DFT results

At the r²SCAN+rVV10 level, a Mg atom (in H2MgN; bonded to N, and to 2 O of the surface) of the adsorbed product of the step O-Mg(C5H5)* + NH3 → O-Mg(NH2)* + CpH (earlier: MgCp2 binds at O-H and loses Cp as CpH) on SiO₂(101) (α-cristobalite, single SiOH: 4.9 nm⁻²) (coverage 0.61 per nm²) (remark: the product may have lower forms) shows a bond distance R(Mg–N) of 1.90 Å, a shortest Mg–O bond length to the surface of 1.88 Å, a largest Mg(adsorbate)–O(surface) bond distance of 2.06 Å and a height along the surface normal, measured from the adsorbate-free slab's topmost heavy atom of 0.9 Å.